First-principles data

HSE06 run on Ti3AlC in Cmcm finished: near-Fermi-level density of states (DOS, window half-width ≈ 0.4 eV) = 0.468 states/eV per atom
LDA run on Ti2VCN2 in I4mm, neutral V vacancy, 30-atom cell finished: near-Fermi-level density of states (DOS, window half-width ≈ 0.4 eV) = 0.348 states/eV per atom
HSE06 run on Ta4NbWP6 in Imm2 finished: near-Fermi-level density of states (DOS, window half-width ≈ 0.4 eV) = 0.186 states/eV per atom
r2SCAN+rVV10 run on Ti3Co4Zn in R-3m, Nb substituting for Ti (14-fold site), 1 in 12 finished: near-Fermi-level density of states (DOS, window half-width ≈ 0.4 eV) = 0.410 states/eV per atom, spin polarisation in the vicinity of the Fermi level = 63.32 %, net spin magnetisation per cell = 9.047 μ_B, highest spin magnetic moment among all atomic sites = 1.203 μ_B
EV93 run on NaSr2Ta3O9 in P-3m1 finished: near-Fermi-level density of states (DOS, window half-width ≈ 0.4 eV) = 0.198 states/eV per atom
GAM run on Pd12In3Sn in P4/mmm, neutral Pd vacancy defect (VPd) (site 5 of 5), 32-atom host supercell finished: near-Fermi-level density of states (DOS, window half-width ≈ 0.4 eV) = 0.633 states/eV per atom
r2SCAN+rVV10 run on pyrite-type PdSe2, substitutional Al on the Pd site (AlPd), 1/8 substitution finished: near-Fermi-level density of states (DOS, window half-width ≈ 0.4 eV) = 0.553 states/eV per atom
PBEsol run on ordered Hf0.5Ti0.5C in R3m, substitutional B on the C site (BC) (site 7 of 8), 4.17% B doping finished: near-Fermi-level density of states (DOS, window half-width ≈ 0.4 eV) = 0.175 states/eV per atom
PBEsol run on SnSi3 in P3m1, Al substituting for Sn (site 2 of 2), 1 in 8 finished: near-Fermi-level density of states (DOS, window half-width ≈ 0.4 eV) = 0.113 states/eV per atom
PBEsol run on Ag3GaBi3S8 in R-3m finished: near-Fermi-level density of states (DOS, window half-width ≈ 0.4 eV) = 0.273 states/eV per atom
HSE06 run on Pd5CuSn2 in Pbam, neutral Pd vacancy defect (VPd) (site 3 of 3), 32-atom host supercell finished: near-Fermi-level density of states (DOS, window half-width ≈ 0.4 eV) = 0.305 states/eV per atom
PBEsol run on PtPdSi2 in Pmc2_1, substitutional Ge on the Si site (GeSi) (next to 2 Pd, 4 Pt and 2 Si), 6.25% Ge doping finished: near-Fermi-level density of states (DOS, window half-width ≈ 0.4 eV) = 0.258 states/eV per atom